monoclinic HfO2(001) (aminated, bridging NH2: 3.8 nm⁻², bridging OH: 3.8 nm⁻²), reaction N-H* + Hf(NMe2)4 → N-Hf(NMe2)3* + HNMe2 (Hf(NMe2)4 = tetrakis(dimethylamido)hafnium), surface cell area 1.06 nm² by r2SCAN+rVV10 (remark: the slab has a lower form) → dTS(H–N) of the bond formed in the reaction 1.35 Å, dTS(Hf–N) of the bond formed in the reaction 2.39 Å, dTS(N–H) of the bond cleaved in the reaction 1.25 Å, lower bound on the magnitude of the imaginary vibrational frequency at the transition state 981 cm⁻¹
amorphous Si3N4 with 4.3 NH2 and 4.3 NH per nm², reaction N-H* + HfCp(NMe2)3 → N-Hf(C5H5)(NMe2)2* + HNMe2 (HfCp(NMe2)3 = (cyclopentadienyl)tris(dimethylamido)hafnium), 1.16 nm² cell by r2SCAN+rVV10 (remark: one patch of a glass that a learned potential made; the slab has a lower form) → dTS(H–N) of the bond formed in the reaction 1.35 Å, dTS(Hf–N) of the bond formed in the reaction 2.56 Å, dTS(N–H) of the bond cleaved in the reaction 1.25 Å, dTS(Hf–N) of the bond cleaved in the reaction 2.26 Å, lower bound on the magnitude of the imaginary vibrational frequency at the transition state 925 cm⁻¹, ΔE_ZPE of the transition state with respect to the isolated reactants -0.03 eV
bare cubic-phase TaN(100) with a distortion, reaction EtOH → OEt* + H* (by O-H scission, with the H going to the surface's N; EtOH = ethanol), surface cell area 1.54 nm² by r2SCAN+rVV10 (remark: a structure isn't fully relaxed; the ideal slab's distortion is peculiar to this cell) → dTS(H–N) of the bond formed in the reaction 1.34 Å, dTS(O–H) of the bond cleaved in the reaction 1.21 Å, lower bound on the magnitude of the imaginary vibrational frequency at the transition state 1281 cm⁻¹